Calculated properties

Crystal; Case; Method; Remark; Result
amorphous InGaZnO4 (cooled at 270 K/ps); "O atom (neighbours Ga at 1.78 Å (which has 4 O), Zn at 1.89 Å (4 O), Zn at 1.96 Å (6 O); 3.32 Å from the defect) at an O vacancy (charge +2; the missing O was bonded to 1 Ga and 2 Zn; nearest metals Ga at 2.0 Å, Ga at 3.0 Å, Zn at 3.0 Å, Zn at 3.0 Å and Ga at 3.1 Å), 1 eV broadening, energy scale calibrated to ZnO's measured peak"; r²SCAN with a full core hole; "such values missed their lab check; a learned potential made the glass; includes a lasting rearrangement of the glass"; "O K-edge absorption onset at a cross section of 0.25 Mb 531.92 eV; O K-edge XAS centroid (528–548 eV) 538.58 eV; position of the 1st of 3 absorption peaks at the O K edge 533.7 eV; O K-edge absorption peak energy (2nd of 3 peaks) 536.7 eV; E_peak (O K-edge absorption, peak 3 of 3) 545.9 eV"
amorphous In-Ga-Zn oxide (In:Ga:Zn = 2:1:3); O atom (neighbours Ga at 1.85 Å (which has 4 O), Zn at 1.87 Å (4 O), In at 2.21 Å (5 O)), defect-free, quenched sample 1, 1 eV broadening, energy scale calibrated to ZnO's measured peak; LAK with a full core hole on r²SCAN geometries; "such values missed their lab check; a learned potential made the glass"; "O K-edge absorption onset at a cross section of 0.25 Mb 531.65 eV; O K-edge XAS centroid (528–548 eV) 538.61 eV; position of the 1st of 3 absorption peaks at the O K edge 533.4 eV; O K-edge absorption peak energy (2nd of 3 peaks) 537.3 eV; E_peak (O K-edge absorption, peak 3 of 3) 539.7 eV"
amorphous In-Ga-Zn oxide (In:Ga:Zn = 3:2:1); O atom (neighbours Ga at 1.91 Å (which has 5 O), In at 2.08 Å (5 O), In at 2.12 Å (6 O)), defect-free, quenched sample 3, 1 eV broadening, energy scale calibrated to ZnO's measured peak; r²SCAN with a full core hole; "such values missed their lab check; a learned potential made the glass"; "O K-edge absorption onset at a cross section of 0.25 Mb 531.65 eV; O K-edge XAS centroid (528–548 eV) 538.69 eV; position of the 1st of 3 absorption peaks at the O K edge 533.6 eV; O K-edge absorption peak energy (2nd of 3 peaks) 539.6 eV; E_peak (O K-edge absorption, peak 3 of 3) 546.5 eV"
amorphous oxide with a metal composition of In:Ga:Zn = 4:1:1; O atom (of those within 4 Å) whose 1s level changes most at an O vacancy (charge +2); r²SCAN with half a core hole; "such values missed their lab check; a learned potential made the glass; some sites include a lasting rearrangement of the glass"; "O K-edge XAS onset energy averaged over the 5 sites coordinated by 3 In (at a cross section of 0.25 Mb, broadened by 1 eV, aligned to the experimental ZnO peak) 530.83 eV; O K-edge XAS onset energy averaged over the 6 sites coordinated by 4 In (at a cross section of 0.25 Mb, broadened by 1 eV, aligned to the experimental ZnO peak) 531.12 eV; photon energy at which the O K-edge absorption cross-section rises to 0.25 Mb (mean of the 4 sites where the absorber is bonded to 1 In, 1 Ga and 1 Zn, 1 eV broadening, calibrated on the experimental ZnO peak) 531.46 eV; centre of gravity of the oxygen K-edge absorption spectrum over 528–548 eV, with 1 eV broadening and calibration to the measured peak of ZnO, averaged across 31 sites 538.46 eV; centroid energy Ec of the O K-edge X-ray absorption spectrum (integration window 528–548 eV, 1 eV broadening, measured ZnO peak as energy calibrant, smallest value for 31 sites) 537.91 eV; highest of 31 site-resolved oxygen K-edge absorption centroids (taken from 528 to 548 eV, spectra broadened by 1 eV and calibrated to the experimental ZnO peak) 539.17 eV"
amorphous oxide with a metal composition of In:Ga:Zn = 2:3:1; O atom (neighbours Ga at 1.85 Å (which has 4 O), Ga at 1.88 Å (4 O), Ga at 2.00 Å (5 O)), quenched, defect-free, sample ID 6, 1 eV broadening applied, energy calibrant: measured ZnO peak; LAK with a full core hole on r²SCAN geometries; "such values missed their lab check; a learned potential made the glass"; "O K-edge absorption onset at a cross section of 0.25 Mb 532.54 eV; O K-edge XAS centroid (528–548 eV) 538.51 eV; position of the 1st of 2 absorption peaks at the O K edge 535.3 eV; O K-edge absorption peak energy (2nd of 2 peaks) 537.6 eV"
non-crystalline Ga2O3; random O atom, defect-free; LAK with a full core hole on r²SCAN geometries; "such values missed their lab check; a learned potential made the glass"; "O K-edge XAS onset energy averaged over the 5 sites coordinated by 4 Ga (at a cross section of 0.25 Mb, broadened by 1 eV, aligned to the experimental ZnO peak) 532.80 eV; centre of gravity of the oxygen K-edge absorption spectrum over 528–548 eV, with 1 eV broadening and calibration to the measured peak of ZnO, averaged across 64 sites 538.91 eV; centroid energy Ec of the O K-edge X-ray absorption spectrum (integration window 528–548 eV, 1 eV broadening, measured ZnO peak as energy calibrant, smallest value for 64 sites) 538.20 eV; highest of 64 site-resolved oxygen K-edge absorption centroids (taken from 528 to 548 eV, spectra broadened by 1 eV and calibrated to the experimental ZnO peak) 539.35 eV; O K-edge centroid scatter (1σ, 64 sites) 0.24 eV; O K-edge XAS centroid (528–548 eV, 1 eV broadening, calibrated to the measured ZnO peak, averaged over the 3 O sites bonded to 2 Ga) 538.34 eV"
amorphous oxide with a metal composition of In:Ga:Zn = 1:4:1; O atom (neighbours Zn at 1.95 Å (which has 5 O), Zn at 1.97 Å (4 O), Zn at 2.09 Å (4 O), In at 2.12 Å (5 O)), quenched, defect-free, sample ID 4, 1 eV broadening applied, energy calibrant: measured ZnO peak; LAK with a full core hole on r²SCAN geometries; "such values missed their lab check; a learned potential made the glass"; "O K-edge absorption onset at a cross section of 0.25 Mb 531.82 eV; O K-edge XAS centroid (528–548 eV) 538.74 eV; position of the 1st of 4 absorption peaks at the O K edge 533.7 eV; O K-edge absorption peak energy (2nd of 4 peaks) 537.7 eV; E_peak (O K-edge absorption, peak 3 of 4) 540.8 eV; 4th peak energy in O K-XANES (of 4 peaks) 542.8 eV"
amorphous indium zinc oxide with an atomic In:Zn ratio of 1:1; O atom (neighbours Zn at 1.96 Å (which has 4 O), Zn at 1.98 Å (4 O), In at 2.09 Å (5 O), In at 2.28 Å (6 O)), quenched, defect-free, sample ID 7, 1 eV broadening applied, energy calibrant: measured ZnO peak; r²SCAN with half a core hole; "such values missed their lab check; a learned potential made the glass"; "O K-edge absorption onset at a cross section of 0.25 Mb 531.64 eV; O K-edge XAS centroid (528–548 eV) 538.66 eV; position of the 1st of 2 absorption peaks at the O K edge 534.0 eV; O K-edge absorption peak energy (2nd of 2 peaks) 538.2 eV"